DFT results

Compound	Symmetry	System	Functional	Remark	Result
InAlSiTe$_{4}$	I222, no. 23	-	r²SCAN+rVV10	-	formation enthalpy -0.29 eV per atom
CrPt4Ga2	P-1	-	r2SCAN meta-GGA	-	volume per atom 15.2 Å³ per atom
GdVO$_{4}$	Ia$\bar{3}$d, no. 230	-	r2SCAN meta-GGA	the magnetic order is undecided	maximum local magnetic moment 6.89 Bohr magnetons; J$_{s}$ 0.00 T; magnetic energy difference ΔE = E$_{other}$ − E$_{FM}$ (lowest-energy other order) 0.0 meV per magnetic atom
CaYSc$_{4}$O$_{8}$	Pmn2$_{1}$, no. 31	(021)-oriented surface	r2SCAN meta-GGA	-	γ$_{surf}$ 1.33 J/m^2
La$_{3}$GeC	Pnma, no. 62	-	r2SCAN meta-GGA	-	bulk modulus K 60 GPa
Ti$_{2}$WNi	Fm$\bar{3}$m, no. 225	-	r2SCAN meta-GGA	-	bulk modulus K 186 GPa
Fe$_{2}$Al	P$\bar{3}$m1, no. 164	-	r2SCAN meta-GGA	-	volume per atom 12.3 Å³ per atom
ZrCuSiAs-type LaZnAsO	-	-	the study of doping limits (r²SCAN, against HSE06's band edges)	-	p-type pinning energy relative to the VBM -0.82 eV; E$_{C}$ − E$_{F}$ at the n-type doping limit 0.22 eV
Pb$_{2}$MgTeO$_{6}$	R3, no. 146	-	r2SCAN meta-GGA	-	density 8.57 g cm⁻³; formation energy ΔE$_{cp}$ relative to the most competing phases 2 meV atom⁻¹; atomization energy per atom 4.28 eV per atom
Bi$_{3}$Ni$_{2}$CoO$_{8}$	Pmc2$_{1}$, no. 26	(111)-oriented surface	r2SCAN meta-GGA	-	γ$_{surf}$ 0.76 J/m^2
NbVN$_{3}$	Cmcm, no. 63	(011)-oriented surface	r2SCAN meta-GGA	-	γ$_{surf}$ 1.39 J/m^2
ErVO4	I41/a	-	r2SCAN meta-GGA	-	density 6.80 g cm⁻³; formation energy ΔE$_{cp}$ relative to the most competing phases 23 meV atom⁻¹
PdO2	P-3m1	-	r²SCAN+rVV10	-	modulus of rigidity 54 GPa; Young's modulus 133 GPa
Ni$_{4}$Al$_{7}$Se$_{2}$	P$\bar{3}$m1, no. 164	-	r2SCAN meta-GGA	-	net spin moment 0.00 μ_B/atom
CoIrSi2	P21/m	(111) surface, no spin	r2SCAN meta-GGA	-	workfunction 4.77 eV
CeNb$_{3}$O$_{9}$	Pmma, no. 51	-	HSE06 hybrid DFT	-	computed band-gap energy 1.48 eV